Simulation summary

Hf2ZrTiN4 (space group C2/m), (010) surface, 6.3 Å film / DFT (r2SCAN) / surface energy σ: 2.94 J m⁻²
BaPtSr (space group P3m1), (11-20) face, film 6.6 angstroms in thickness / hybrid DFT (HSE06) (remark: doubtful: it includes the strain energy of another functional's geometry) / surface energy σ: 0.51 J m⁻²
HfPd2Cu (space group P4/mmm), (110) surface, 4.7 Å film / DFT (PBEsol) / surface energy σ: 1.57 J m⁻²
CaZn5Zr4 (space group P4/mmm), (101) face, film 9.9 angstroms in thickness / r²SCAN+D3(BJ) / surface energy σ: 2.00 J m⁻²
Ag4Cu3 (space group C2/m), (100) face, film 9.4 angstroms in thickness / DFT (r2SCAN) / surface energy σ: 1.17 J m⁻²
MgAg2TeSe4 (space group Imma), (110) surface, 13.9 Å film / PET-OMat-S (machine-learned potential) / surface energy σ: 0.19 J m⁻²
Al3AsGa2P4 (space group Imm2), (010) face, film 7.8 angstroms in thickness / DFT (r2SCAN) / surface energy σ: 0.94 J m⁻²
B4YZr (space group P6/mmm), (11-20) face, film 8.0 angstroms in thickness / SG4 (remark: doubtful: it includes the strain energy of another functional's geometry) / surface energy σ: 3.16 J m⁻²